First-principles data

Crystal, Space group, System, Functional, Surface energy [J/m2]
SrSiAs2, I-42d, (1 1 0)-oriented surface, DFT (r2SCAN), 0.56
PdAs2O6, P-31m, (0001)-oriented surface, DFT (r2SCAN), 0.93
Sn4Ge, Imma, (0 1 7)-oriented surface, DFT (r2SCAN), 0.72
Rh5NiLi2B2, P4/mbm, (1 0 0)-oriented surface, DFT (r2SCAN), 1.79